NdPt3Si2 (Imma, No. 74) / DFT-PBEsol (remark: 4f levels left out) / computed band gap Eg: 0.00 eV
potassium chlorate(VII) (P2_1/m, No. 11) / DFT-PBE / computed smallest direct gap: 5.57 eV [experiment: KClO4 (Pnma): band gap = 6.0 eV (approximate value)]
CaIr3Si2 (Imma) / DFT-r2SCAN / formation energy: -0.88 eV atom⁻¹
Zn2Mn3O8 (R-3m) / r²SCAN+U / computed smallest direct gap: 1.51 eV